First-principles data

Q: What does r²SCAN give for SrZnCr2O8 [R-3]?
A: The mean Sr on-site force constant is 46 N/m, the mean Zn on-site force constant is 122 N/m, the mean Cr on-site force constant is 1004 N/m and the mean O on-site force constant is 269 N/m.

Task: estimate the r2SCAN+rVV10 result for yellow TlI.
Answer: mean Tl on-site force constant 23 N/m and mean I on-site force constant 30 N/m

Q: What does r²SCAN give for YGe<sub>2</sub> [Cmmm, no. 65]?
A: The mean Y on-site force constant is 100 N/m and the mean Ge on-site force constant is 97 N/m.

Task: estimate the r²SCAN result for Li2NbO3 [C2/m].
Answer: mean Li on-site force constant 49 N/m, mean Nb on-site force constant 481 N/m and mean O on-site force constant 197 N/m

Task: estimate the r²SCAN result for Ge<sub>3</sub>O<sub>4</sub> [Pbam, no. 55].
Answer: mean Ge on-site force constant 251 N/m and mean O on-site force constant 206 N/m

Task: estimate the r²SCAN result for MgHfO<sub>3</sub> [R-3, no. 148].
Answer: mean Mg on-site force constant 142 N/m, mean Hf on-site force constant 429 N/m and mean O on-site force constant 212 N/m

Q: What does r2SCAN+rVV10 give for Zn(N3)2 [P21/c]?
A: The mean Zn on-site force constant is 164 N/m and the mean N on-site force constant is 723 N/m.

Q: What does r²SCAN give for AgCuSbO4 [Imma]?
A: The mean Ag on-site force constant is 76 N/m, the mean Cu on-site force constant is 188 N/m, the mean Sb on-site force constant is 503 N/m and the mean O on-site force constant is 204 N/m.

Task: estimate the r²SCAN result for Ba<sub>2</sub>RhNbO<sub>6</sub> [Fm-3m, no. 225].
Answer: mean Ba on-site force constant 120 N/m, mean Rh on-site force constant 425 N/m, mean Nb on-site force constant 438 N/m and mean O on-site force constant 189 N/m

Task: estimate the r²SCAN result for AgSeO4 [C2/c].
Answer: mean Ag on-site force constant 187 N/m, mean Se on-site force constant 835 N/m and mean O on-site force constant 247 N/m

Task: estimate the r²SCAN result for BaIn<sub>2</sub>F<sub>8</sub> [C2/m, no. 12].
Answer: mean Ba on-site force constant 111 N/m, mean In on-site force constant 261 N/m and mean F on-site force constant 109 N/m

Task: estimate the r2SCAN+rVV10 result for AuSb2F12 [P-1].
Answer: mean Au on-site force constant 214 N/m, mean Sb on-site force constant 779 N/m and mean F on-site force constant 163 N/m